1. VNi$_4$Si$_5$ (P3m1): MACE-MPA-0 (machine-learned potential) incompressibility 156 GPa
2. MgAu2In (Fm-3m): DFT-PBEsol incompressibility 103 GPa
3. NbCoSi (F$\bar{4}$3m): SevenNet-l3i5 (machine-learned potential) incompressibility 181 GPa
4. Sc$_3$Pd$_2$Cu (P$\bar{3}$m1), cell parameters taken from Sc$_3$Au$_2$Cu: DFT (r2SCAN) incompressibility 86 GPa
5. CoPt2Cu3 (Pmmm): DFT-PBEsol incompressibility 213 GPa
6. BaSrCaPbSe$_4$ (P$\bar{1}$), P$\bar{1}$ configuration: PET-MAD-S 1.6+D3(BJ) (machine-learned potential) incompressibility 48 GPa
7. MnAuCu (I4mm): PET-OMat-S (machine-learned potential) incompressibility 121 GPa
8. CaMg2AgSi (I4mm): SevenNet-0 (machine-learned potential) incompressibility 44 GPa
9. Nb$_2$Fe$_3$Ni$_4$ (C2/m): SevenNet-l3i5 (machine-learned potential) incompressibility 162 GPa
10. Ta4RhSn (I422): DFT (r2SCAN) incompressibility 208 GPa
11. K$_3$RbZnP$_2$ (R3m): PET-MAD-S 1.6 (machine-learned potential) incompressibility 18 GPa
12. Pd$_8$Al (I4/mmm): EAM (force field) incompressibility 172 GPa
13. Au$_2$Ga (Fm$\bar{3}$m): AM05 incompressibility 117 GPa
14. TiAu$_6$Sn (C2/m): PET-OMAD-S (machine-learned potential) incompressibility 128 GPa
15. CaScS$_2$ (R$\bar{3}$m): PET-OMAD-S (machine-learned potential) incompressibility 83 GPa
16. ZrSiS$_4$ (I4$_1$/a): SevenNet-l3i5 (machine-learned potential) incompressibility 86 GPa
17. TaRuCu4 (F-43m): DFT (r2SCAN) incompressibility 222 GPa
18. YTaBi$_2$O$_8$ (Imm2): SevenNet-0 (machine-learned potential) incompressibility 126 GPa
19. KTlI$_2$ (R$\bar{3}$m): SevenNet-0 (machine-learned potential) incompressibility 12 GPa
20. BaTiH$_4$ (R$\bar{3}$m): DFT-PBEsol incompressibility 61 GPa
21. AuSnBi (R$\bar{3}$m): rVV10 incompressibility 59 GPa
22. MgZrHg (P4/nmm): DFT-PBEsol incompressibility 71 GPa
23. Be$_2$Zn$_5$Se$_2$Te$_5$ (R3m): PET-OMat-S (machine-learned potential) incompressibility 49 GPa
24. Sc$_4$PbAsTe$_2$ (P2/m): PET-OMat-S (machine-learned potential) incompressibility 64 GPa
25. Ti$_4$Ta$_4$TeSe$_3$ (I4mm): r²SCAN+D3(BJ) (remark: doubtful) incompressibility 71 GPa
26. Ba$_4$PtNi (C2/m): PET-OMat-S (machine-learned potential) incompressibility 12 GPa
27. Fr$_3$HBr$_2$ (P$\bar{3}$m1), cell parameters taken from Fr$_3$HCl$_2$: hybrid DFT (HSE06) incompressibility 14 GPa
28. MnAlSn (P4/nmm): PET-OMat-S (machine-learned potential) incompressibility 77 GPa
29. Ti$_5$Ni$_3$ (P4/mmm): MEAM (force field) incompressibility 131 GPa
30. Pd$_2$SbTe$_3$ (P$\bar{3}$m1): DFT-PBEsol incompressibility 71 GPa
31. HgCu$_3$S$_3$Te (P3m1): DFT-PBEsol incompressibility 77 GPa
32. La$_2$IrO$_5$ (I4/m): MACE-MPA-0 (machine-learned potential) incompressibility 122 GPa